ZnIn2S2Se2 [P1, triclinic]; DFT-r2SCAN; calculated widest gap in the density of states around E_F: 1.683 eV; calculated energy of the lowest unoccupied state relative to the highest occupied state: 1.683 eV